Computed values

With HSE06 on r²SCAN geometries, we obtain for a Zn atom (bonded to 4 O; 3.19 Å from the defect) at interstitial H (charge +1; as a hydroxyl; nearest metals Zn at 2.4 Å, Zn at 2.5 Å, Zn at 2.5 Å, Zn at 2.6 Å and Zn at 2.8 Å) in amorphous Ga-Zn-O with Ga:Zn = 1:5 (remark: such values missed their lab check; a learned potential made the glass; includes a lasting rearrangement of the glass) a ⁶⁷Zn quadrupole coupling constant (C_Q) of 22.9 MHz.
Calculations on the solute element Pt at the (100)-oriented free surface of Cu (copper) (Fm$\bar{3}$m) (unreconstructed, with the step along [011], on the vicinal (9 -1 1) surface with terraces 11.4 Å wide, one Pt per 7.6 Å of step, with Pt in place of a step-edge Cu atom) with GGA-PBEsol (remark: converged only to about 0.04 eV) yield a WF shift vs. the pristine surface of 0.16 eV.
With r²SCAN+rVV10, we obtain for lanthanum-doped HfO$_{2}$, antipolar orthorhombic phase (Pbca), 6.25% of cation sites doped, 1.56% of oxygen sites vacant as compensation (clamped to the polar phase's (001) plane at 0% biaxial strain, in its own lowest orientation, one quasi-random Hf30La2O63 cell) a mean Bader net atomic charge on lanthanum of 2.14 e, a mean Bader net atomic charge on hafnium of 2.73 e and a mean Bader net atomic charge on oxygen of -1.37 e.
With r2SCAN meta-GGA, we obtain for a magnesium–nitrogen defect pair (MgGa–NP) in zinc-blende gallium monophosphide (F$\bar{4}$3m) (charge -1, C3v symmetry, local vibrational mode: the 3rd highest of 3, in a phonon gap) (remark: its lab check passed, but had no case like this) a harmonic wavenumber of 274 cm-1, a vibrational wavenumber in the harmonic approximation using a cell with 64 sites and a single k point of 273 cm-1 and a harmonic vibrational wavenumber after ²⁴Mg → ²⁶Mg substitution of the defect Mg atom of 271 cm-1.
Calculations on interstitial O near the SiO$_{2}$/Si$_{0.75}$Ge$_{0.25}$(001) interface, with the Si$_{0.75}$Ge$_{0.25}$ strained to Si (1.9 Å into the amorphous SiO2 from interface 1, bonded to 1 Ge + 2 Si at charge +1, bonded to 2 Si at charge -2, Fermi level at the VBM of Si0.75Ge0.25, against O2 molecules) with HISS (remark: one site in one model; not converged with the cell's size; not checked against measurements) yield a formation energy for a defect charge of -2 of -0.51 eV.
Calculations on H diffusion along the coincidence interface of Cu(111) with N-terminated WC-type TaN(0001) (matched at 4:3 surface cells, rotated by 30°, TaN strained by -0.6% and -0.6%) with r2SCAN meta-GGA (remark: this method missed its lab check; an idealized interface) yield a diffusion barrier of interstitial H along [$\bar{1}$01] of 0.36 eV and a diffusion barrier of interstitial H along [1$\bar{2}$1] of 0.36 eV.
Calculations on the complex formed by substitutional chlorine on the carbon site and substitutional vanadium on the silicon site in 4H-carborundum (P6$_{3}$mc) (4H polytype, charge +1, spin 3/2, on the quasi-cubic site of C and the quasi-cubic site of Si, about Cs symmetry, nucleus: Si with 4 C at 1.88 to 1.90 Å, 5.62 Å from the atom with the most spin) with HSE06 hybrid DFT (remark: the isotropic part lacks core polarization) yield an isotropic HFCC of ²⁹Si of -28.3 MHz and a b(²⁹Si) (A∥ = a + 2b) of -0.69 MHz.
With r2SCAN meta-GGA, we obtain for substitutional erbium in diamond (carbon) (charge +1) (remark: rough, as its electronic state depends on the k-points; its structure depends on the supercell's size) a distance of the erbium atom from its nominal lattice position of 0.40 angstrom.
With GGA-PBEsol, we obtain for a single Sb adatom at a B step (with a triangular microfacet) of Au(111) (remark: the same calculation in r2SCAN+rVV10 missed its lab check on barriers) a hopping activation energy on the upper side of the step, on the terrace of 0.138 eV, a diffusion barrier for hopping along the lower step edge of 0.455 eV, an activation energy for hopping down over the step edge, starting at the upper edge of 0.729 eV, a saddle-point energy for hopping down the step relative to the terrace-diffusion saddle point of 0.390 eV, a downhill exchange barrier at the step, from the upper edge of 0.214 eV and an additional step-edge barrier for exchange descent, taken as descent saddle energy minus terrace saddle energy of -0.125 eV.
With r2SCAN meta-GGA, we obtain for an In atom (bonded to 6 O; to 5 O without the defect; 3.62 Å from the defect) at interstitial H (charge -1; as H on metal; nearest metals Zn at 1.7 Å, In at 1.9 Å, Zn at 2.9 Å, Zn at 3.4 Å and Ga at 3.5 Å) in In-Ga-Zn oxide (amorphous, 2:1:3 metal atomic ratio) (remark: such values missed their lab check, which had only other elements; a learned potential made the glass; usually not the lowest form at this charge; includes a lasting rearrangement of the glass) a ¹¹⁵In nuclear quadrupole coupling constant (C_Q) of -220 MHz and an EFG asymmetry parameter η of 0.82.
With LAK on r²SCAN geometries, we obtain for a Zn atom (neighbours O at 1.88, 1.98 and 2.27 Å; nearest metal Zn at 2.66 Å; 2.97 Å from the defect) with the most spin in its sphere at an O vacancy holding one H (charge 0; as H on metal; the missing O was bonded to 1 Ga and 3 Zn; nearest metals Zn at 1.9 Å, Zn at 2.1 Å, Ga at 2.1 Å, Zn at 3.0 Å and Ga at 3.3 Å) in amorphous Ga-Zn-O with Ga:Zn = 1:1 (remark: a learned potential made the glass; the structure isn't a minimum in HSE06; it may ionize in a larger cell; this form is never the stable one in HSE06) a local s spin magnetization inside the PAW sphere of 0.137 electrons, an atomic p spin population (PAW sphere) of 0.063 electrons and a d-projected spin population within the atomic PAW sphere of -0.015 electrons.
With r2SCAN meta-GGA, we obtain for an arsenic–oxygen defect pair (As$_{\mathrm{Ge}}$–O$_{\mathrm{i}}$) in germanium-I (at the measured lattice, charge +1, C1 symmetry, atom: the defect's O, with 2 Ge as neighbours) an Einstein frequency along the stiffest axis (all other atoms fixed) of 811 cm-1, an Einstein wavenumber along the intermediate principal axis (all other atoms fixed) of 351 cm-1 and a ν̃_E (softest axis, all other atoms fixed) of 108 cm-1.
With HSE06 ΔSCF on r²SCAN geometries, we obtain for an O atom (of a hydroxyl; neighbours Ga at 1.87 Å (which has 4 O), Ga at 2.00 Å (5 O); H at 0.982 Å; 0.98 Å from the defect) at interstitial H (charge -1; as a hydroxyl; nearest metals Ga at 2.3 Å, Ga at 2.4 Å, Ga at 2.6 Å, Ga at 3.0 Å and In at 3.3 Å) in amorphous In-Ga-O with In:Ga = 1:2 (remark: a learned potential made the glass; metals trap two of the electrons, and in HSE06 such forms are almost never as stable as charge +1; without the cell's charged background, about 0.2 eV higher per unit of positive charge) an E$_{B}$(O 1s) − ⟨E$_{B}$(O 1s, defect-free film)⟩ of 1.32 eV.
With ωB97M-V/C-PCM//B3LYP-D4, we obtain for neutral hydrolysis in water of the Sn–O bond in the Sn silicate cluster model SnF$_{3}$–OSi(OH)$_{3}$ (3 further explicit waters, in pure water, hydrolysis) (remark: this method missed its lab check; includes the metal's uptake of water; the metal may hold too few waters; forms with a further bridge, which can be much lower, were left out) a Gibbs free energy of the reactant complex relative to the separated reactants at 25 °C of -135.3 kJ mol⁻¹, a ΔG$_{TS}$ relative to the free reactants for Sn–O bond scission at 25 °C of -73.7 kJ mol⁻¹ and a ΔG$_{PC}$ relative to isolated reactants (T = 25 °C) of -111.5 kJ mol⁻¹.
With r²SCAN+rVV10, we obtain for tetragonal HfO$_{2}$:Sc,W (P42/nmc, 12.5% Sc and 6.25% W relative to all cations) (stress-free, one quasi-random Hf26Sc4W2O64 cell) (remark: the tetragonal cell is distorted, and is tetragonal only on average) an effective coordination number of Sc of 6.8, a d$_{mean}$(Sc), bond length of 2.179 angstrom, an effective coordination number of Hf of 6.7, a d$_{mean}$(Hf), bond length of 2.134 angstrom, an effective coordination number of W of 5.1 and a d$_{mean}$(W), bond length of 1.875 angstrom.
Calculations on the gas-phase reaction HfCpCl3 + cyclo[OSiH2OSiH2OSiH2] → Hf(OSiH2OSiH2OSiH2(cyclo[CHCHCHCHCH]))Cl3 (second reactant: a molecular model of a siloxane ring of three Si; surface modeled: silica) with transition-state theory with Eckart tunneling on PBE0-D3(BJ)//ωB97X-D3(BJ) (remark: not checked against measurements; another of the model's groups binds in the highest saddle, which may lie too low) yield a log10 of the high-pressure-limit rate constant (cm³ molecule⁻¹ s⁻¹) at 100 °C of -36.2, a log10 of the high-pressure-limit rate constant (cm³ molecule⁻¹ s⁻¹) at 200 °C of -32.0, a log10 of the high-pressure-limit rate constant (cm³ molecule⁻¹ s⁻¹) at 300 °C of -29.2 and a log10 of the high-pressure-limit rate constant (cm³ molecule⁻¹ s⁻¹) at 400 °C of -27.2.
With HSE06 hybrid DFT, we obtain for an O vacancy with one H 2.1 Å away (charge 0; as H on metal; the missing O was bonded to 1 Ga and 3 Zn; the metals nearest to the vacant site are Ga at 1.7 Å, Zn at 2.1 Å, Zn at 2.4 Å, Zn at 2.4 Å and Zn at 3.3 Å) in amorphous Ga-Zn-O with Ga:Zn = 1:2 (remark: not checked against measurements; a learned potential made the glass; it may ionize in a larger cell) a relative energy referenced to the average of the two adjacent charge states (if positive, not stable at any Fermi level) of 0.28 eV.
With r²SCAN on HSE06 geometries, we obtain for substitutional nickel on the lanthanum site (NiLa) in A-lanthanum(III) oxide (charge -2, spin 1/2, about C1 symmetry, nucleus: La with 7 O at 2.37 to 2.72 Å and 1 Ni at 3.02 Å, 3.02 Å from the atom with the most spin) a net unpaired spin inside the atomic Voronoi polyhedron of -0.009 electrons.
Calculations on CdS (cadmium(II) sulfide) (F$\bar{4}$3m) (in tension along [100], other stresses relaxed) with RPBE (remark: past the first instability in r2SCAN) yield a σ$_{true}$ at 25% tensile strain of 11.1 GPa, a σ$_{true}$ at 27.5% tensile strain of 12.3 GPa, a σ$_{true}$ at 30% tensile strain of 13.5 GPa, a σ$_{true}$ at 32.5% tensile strain of 14.6 GPa, a σ$_{true}$ at 35% tensile strain of 15.6 GPa and a σ$_{true}$ at 37.5% tensile strain of 16.5 GPa.
Calculations on a boron–sodium defect pair (BMg–NaMg) in MgO (magnesium monoxide) (Fm$\bar{3}$m) (charge -1, spin 1/2, about Cs symmetry, nucleus: O with 6 Mg at 2.05 to 2.12 Å, 4.2 Å from the atom with the most spin, mean of 2 alike) with DD-PBE0 on HSE06 geometries yield an a$_{iso}$(¹⁷O) of -5.45 MHz, an anisotropic ¹⁷O hyperfine coupling constant b (A∥ = a + 2b) of -0.35 MHz, a C$_{Q}$(¹⁷O) of -0.25 MHz and a net unpaired spin inside the atomic Voronoi polyhedron of 0.003 electrons.
With GGA-PBEsol, we obtain for an anatase cell of 16 TiO$_{2}$ units with 1 Dy and 1 Ta occupying Ti positions (lowest arrangement found, stress-free, space group P1, the ideal anatase cell's axes a ≤ b, single domain at 0 K and fixed strain) (remark: the same calculation in r2SCAN+rVV10 missed its lab check; the cell is polar, so this may be a frozen ferroelectric's response) an orientationally averaged static dielectric constant of 50.3, a static dielectric tensor component ε$_{aa}$ of 58.3, a static dielectric constant along b of 63.9 and a static k value in the c direction of 28.7.
With LAK on r²SCAN geometries, we obtain for an O atom (bonded to 3 In at 2.03 to 2.13 Å) in amorphous In-Zn oxide (In:Zn = 2:1) (defect-free, quenched sample 6) (remark: such values missed their lab check; a learned potential made the glass) a ¹⁷O quadrupole coupling constant (C_Q) of 4.44 MHz.
With harmonic transition-state theory on optB88-vdW//rev-vdW-DF2, we obtain for the reaction Sc(Me-amd)Cp2* → Sc(CH3NC(CH3)NCH2)Cp2* + H* on Al/Sc-terminated Al3Sc(111) precovered with 6.9 CH3 per nm² (2.03 nm² cell, Me-amd: N,N'-dimethylacetamidinate) (remark: the same calculation in rev-vdW-DF2 missed its lab check on clean surfaces' barriers; may be too fast, as any rise to the separated fragments isn't counted) a log10(k$_{1}$/s⁻¹), forward step, T = 200 °C of -5.2, a log10(k$_{1}$/s⁻¹), forward step, T = 300 °C of -2.2, a log10(k$_{1}$/s⁻¹), forward step, T = 400 °C of -0.1 and a log10 of the reactive sticking coefficient at 300 °C, neglecting site blocking by the layer of -13.5.
Calculations on In–N bond cleavage in InF$_{2}$(H$_{2}$O)-NHIn(OH)$_{2}$(H$_{2}$O) (a cluster model of InN) by HCl in aqueous solution (3 further explicit waters, etchant at 1 mol/L, its parts already together, a path on which the metal first binds the new group) with PBE0-D3(BJ)/SMD//B3LYP-D4 (remark: this method missed its lab check; the change with temperature is unreliable; the metal has fewer neighbors than in many solids, so may react far more easily than its film; the metal may hold too few waters; ωB97M-V's barriers on metals are below measured ones; forms with a further bridge, which can be much lower, were left out) yield a decadic logarithm of the Eyring–Polanyi rate per bond in s⁻¹ at 80 °C with the pre-formed etchant complex at 1 mol dm⁻³ of 2.4.
Calculations on the Se PKA in WSe$_{2}$ (tungsten(IV) selenide) (2H polytype, bonded to 3 W, 150-atom cell at 0 K, at r2SCAN+rVV10's lattice, kicked about 3° off [000-1], 128° from pointing at a bonded neighbour, on a line that passes 0.2 Å from the W atom 4.9 Å ahead, one trajectory after a recoil of 46.9 eV) with r2SCAN meta-GGA (remark: not checked against measurements) yield a trajectory's peak potential energy above that of the defect-free crystal of 34.02 eV.
With r²SCAN + harmonic transition-state theory, we obtain for Br migration by the interstitial mechanism in NiSi (Pnma) (at rest Br takes a site of Si and pushes that atom out, in the slowest direction, along [001]) (remark: not checked against measurements; the small cell strains the interstitial, raising its energy; the small cell strains the saddle, raising its energy; one saddle of the network is mostly a move of host atoms, with an assumed prefactor; most of the impurity would be trapped at vacancies, so a measured diffusivity would be lower; reaching this path from the most stable site may cost more) a common logarithm of the diffusion constant in m² s⁻¹ at 100 °C of -36.9, a common logarithm of the diffusion constant in m² s⁻¹ at 400 °C of -23.6, a common logarithm of the diffusion constant in m² s⁻¹ at 800 °C of -17.5, an effective activation energy of diffusivity, −k$_{B}$ d(ln D)/d(1/T), at 400 °C of 2.20 eV and a log10 of the diffusion pre-exponential factor D$_{0}$ (m²/s) at 400 °C of -7.2.
Calculations on the reactant complex of the gas-phase ligand exchange MoCp(CO)2(NO) + Al(CH3)3 → Mo(CH3)(CO)2(NO) + Al(CH3)2Cp (singlet) with PBE0-D3(BJ)//ωB97X-D3(BJ) (remark: not checked against measurements) yield an enthalpy relative to the separated reactants at 298 K of -44.8 kJ mol⁻¹.
With r²SCAN+rVV10, we obtain for a short-circuited W(110)/HfO$_{2}$(001)/W(110) capacitor with a polar Pca2_1 film (8 cation planes thick, bcc W strained to fit the film, abrupt single-domain model, polarization counted from cubic fluorite, with 1/2 O added and 1/2 H added for each outermost cation at its top interface, at the top electrode) (remark: this method missed its lab check; includes any change in the interface's bonding) a change in the interfacial barrier E$_{C}$ − E$_{F}$ on ferroelectric switching (P away from minus toward the electrode) of -0.01 eV and an effective interfacial screening length of -0.001 angstrom.
Calculations on an individual copper adatom on a two-monolayer pseudomorphic nickel film on Ru(0001) with RPBE (remark: the same calculation in r2SCAN+rVV10 missed its lab check on metal adatoms; the adatom is metastable, as it's lower once it enters or rearranges the surface; it's partly embedded in the top layer; the added element's arrangement is assumed) yield an adsorption energy relative to the free atom (negative = bound) of -2.616 eV.
Calculations on the gas-phase ion-pair formation e⁻ + Hf(SiH3)(NMe2)3 → Hf(NMe2)3⁺ + SiH3⁻ + e⁻ with PBE0-D3(BJ)//ωB97X-D3(BJ) (remark: not checked against measurements) yield a minimum energy thermochemically required for the reaction at 0 K of 6.99 eV.
With HSE06 hybrid DFT, we obtain for a boron–nitrogen defect pair (BSi–NO) in Si$_{2}$N$_{2}$O (disilicon dinitride oxide) (Cmc2$_{1}$) (in its lowest form at each charge) (remark: the supercell may bias an open shell's anisotropy; not checked against measurements) a change in charged-state formation energy at E$_{F}$ = VBM, q = +1, hydrostatic ΔV/V = -1.5% of -36 meV, a change in charged-state formation energy at E$_{F}$ = VBM, q = +1, hydrostatic ΔV/V = +1.5% of 23 meV, a change in defect formation energy at -2% biaxial strain in the (001) plane for charge state +1, with the Fermi level at the VBM of -79 meV, a change in defect formation energy at +2% biaxial strain in the (001) plane for charge state +1, with the Fermi level at the VBM of -103 meV, a formation energy relative to the unstrained crystal at -1% strain under [100] uniaxial stress, charge +1, Fermi energy at the valence band edge of -21 meV and a formation energy relative to the unstrained crystal at +1% strain under [100] uniaxial stress, charge +1, Fermi energy at the valence band edge of 3 meV.
Calculations on Ca on Ga's site next to Mn on Ga's site in wurtzite GaN (P63mc) (charge 0, spin 3/2, about Cs symmetry, nucleus: Ga with 4 N at 1.92 to 1.97 Å, 3.23 Å from the atom with the most spin, mean of 2 alike) with HSE06 hybrid DFT yield a net unpaired spin inside the atomic Voronoi polyhedron of 0.012 electrons, an integrated s spin density inside the atomic PAW sphere of 0.005 electrons and a PAW-sphere p spin population of the atom of 0.009 electrons.